When a single W adatom at a close-packed step of Ir(100) is calculated with RPBE (remark: the adatom is metastable, as it's lower once it enters or rearranges the surface), the energy at the step's foot relative to the terrace is -0.209 eV. When one Rh adatom at the A step of Os(0001), the step with a square microfacet is calculated with DFT (PBEsol), the energy at the step's foot relative to the terrace is -1.391 eV. We ran RPBE on an isolated Ir adatom at the B-type step (triangular microfacet) on Hf(0001) (remark: the adatom is metastable, as it's lower once it enters or rearranges the surface) and found that its energy at the step's foot relative to the terrace is -0.509 eV.